## PbMoO$_{4}$ (P2$_{1}$3)
derived from our DFT code (HSE06), and from the study of self-trapping (r2SCAN, with the carrier's self-interaction removed) results
calculated bandgap minus the depth of the self-trapped hole (STH) level: 3.17 eV

## K$_{3}$InV$_{2}$O$_{8}$ (P-3m1)
HSE results
calculated E$_{g}$ (direct): 5.08 eV

## NbSe2I2 (P-1)
HSE06+D3 results
formation enthalpy: -0.66 eV atom⁻¹

## GeSi$_{10}$N$_{12}$ (I-43m)
r²SCAN results
shear modulus of elasticity: 120 GPa
elastic modulus (E): 299 GPa

## RhGe2 (Cmce)
r²SCAN results
volumetric mass density: 8.46 g/cm3
energy above the convex hull of competing phases: 66 meV atom⁻¹
atomisation energy per atom: 4.71 eV atom⁻¹
DOS at E$_{F}$: 0.37 per eV per atom

## Th2CN (I41/amd)
GGA-PBE results
volumetric mass density: 11.08 g/cm3
energy above the convex hull of competing phases: -6 meV atom⁻¹
atomisation energy per atom: 7.36 eV atom⁻¹
DOS at E$_{F}$: 0.40 per eV per atom

## KI (Fm-3m)
a fit to the RPA's screening (on r2SCAN's bands) results
inverse screening radius: 1.15 Å⁻¹

## La$_{2}$SbO$_{2}$ (I4/mmm), (1 0 3) slab
r2SCAN+rVV10 results
electron work function: 2.46 eV

## ErCo2Si2 (I4/mmm)
r²SCAN results
formation enthalpy: -0.77 eV atom⁻¹

## RbZr$_{4}$N$_{5}$ (R-3m), (0001) slab, same orientation, cut at a different position
r2SCAN+rVV10 results
surface energy: 1.45 J m⁻²

## Si(001) surface with an additional 4 Cl and 2 Si (configuration 827743)
Our DFT code (PBEsol) results
relative energy (starting structure = 0): -0.11 eV

## KTlCuCl3 (Cmcm)
rev-vdW-DF2 results
cell volume per atom: 25.7 Å³/atom

## copper–indium alloy (In content: 0.24%, grain size: 40 nm, boundary type: Σ5(310))
GGA-PBE results
activation energy for host-metal diffusion in the solute-covered grain boundary: 1.08 eV
segregation energy ΔE$_{seg}$: -0.940 eV

## Ca$_{3}$Cu$_{7}$Al$_{2}$ (R-3m)
r²SCAN results
volumetric mass density: 5.19 g/cm3
energy above the convex hull of competing phases: 37 meV atom⁻¹
atomisation energy per atom: 3.58 eV atom⁻¹
DOS at E$_{F}$: 0.38 per eV per atom

## PbCu2SiS4 (Cc)
r²SCAN results
formation enthalpy: -0.54 eV atom⁻¹

## Ba$_{2}$FeNbO$_{6}$ (Fm-3m), pair: Fe Nb
a learned potential results
minimum ΔE$_{swap}$ for one atom pair (MLIP energies and geometries, no DFT relaxation): 0.32 eV
MLIP energy of the most stable alternative ordering relative to the crystal (smallest cells, or any cell if clearly below the crystal, relaxed with the MLIP but not DFT): 0.0 meV atom⁻¹

## aluminum-doped 4H-SiC with a doping concentration of 10^19.5 cm⁻³, grown at 2050 °C and anion share 1
VASP (PBEsol with hybrid band edges) results
log₁₀(p/cm⁻³): 17.09
decimal logarithm of the compensation charge density in cm⁻³: 16.35
dopant chemical potential relative to saturation: -0.521 eV

## Tl$_{2}$PtF$_{6}$ (P-3m1)
r²SCAN results
volumetric mass density: 8.13 g/cm3
energy above the convex hull of competing phases: -73 meV atom⁻¹
atomisation energy per atom: 3.54 eV atom⁻¹

## ZnIn$_{2}$Te$_{2}$O$_{10}$ (P4$_{2}$/mnm)
r²SCAN results
electronic part of the relative permittivity at the r²SCAN level: 4.11

## AgAlP$_{2}$S$_{6}$ (C2)
HSE results
calculated E$_{g}$ (direct): 3.09 eV

## nordenskiöldine (CaSn(BO$_{3}$)$_{2}$), (10-14) slab
r2SCAN+rVV10 results
electron affinity χ at the slab's level of theory: 2.69 eV
ionisation potential (IP) with the slab's exchange-correlation functional: 7.45 eV

## Sc$_{3}$Te$_{4}$I (Cm)
r2SCAN+rVV10 results
volumetric mass density: 5.12 g/cm3
energy above the convex hull of competing phases: 35 meV atom⁻¹
atomisation energy per atom: 4.42 eV atom⁻¹

## PoOBr$_{2}$ (C2/m)
r2SCAN+rVV10 results
formation enthalpy: -0.71 eV atom⁻¹

## LiSbTeO$_{6}$ (P312)
optB86b-vdW results
calculated E$_{g}$ (direct): 2.44 eV

## OsN2 (Pnnm)
r²SCAN results
volumetric mass density: 13.34 g/cm3
energy above the convex hull of competing phases: 460 meV atom⁻¹
atomisation energy per atom: 5.45 eV atom⁻¹
DOS at E$_{F}$: 0.20 per eV per atom

## SnSe:Na ([Na] = 10^20.03 cm⁻³, growth temperature 575 °C, anion share 1)
Our DFT code (r2SCAN) results
log₁₀(p/cm⁻³): 20.26
decimal logarithm of the compensation charge density in cm⁻³: 15.33
log10 dopant solubility [cm^-3]: 20.50
dopant chemical potential relative to saturation: -0.158 eV

## Cu3Rh/Rh/Ir(111) at +1% strain, 250 °C
RPBE harmonic vibrations results
ν(M–CO) of atop CO: 481 cm⁻¹
stretching frequency ν(C–O) for top-site CO: 2008 cm⁻¹

## GaSb:Zn ([Zn] = 10^17.6 cm⁻³, growth temperature 500 °C, anion share 0.55)
HSE (33% exact exchange) defect and phase energies with PBEsol corrections in mass action results
dopant chemical potential relative to saturation: -0.988 eV

## AcRuSn$_{2}$ (Cmcm)
r²SCAN results
magnetization M: 0.00 μB/atom

## B$_{2}$SeS$_{2}$ (I4$_{1}$md)
r2SCAN+rVV10 results
volumetric mass density: 3.48 g/cm3
energy above the convex hull of competing phases: 29 meV atom⁻¹
atomisation energy per atom: 4.63 eV atom⁻¹

## BAs doped to 10^16.5 cm⁻³ with beryllium, grown at 900 °C in 10^−2 bar of hydrogen with the anion chemical potential a fraction 1 of the way from the anion-poor to the anion-rich limit, and subsequently annealed at 900 °C
VASP (PBEsol) results
remark: an upper limit
decimal logarithm of the compensation charge density in cm⁻³: 12

## O in Al20Ga26In2N48 at +1.5% strain
HSE (32% exact exchange) with Kumagai-Oba charge correction results
depth of the (+/−) level: -0.131 eV
optical ionisation energy: 0.904 eV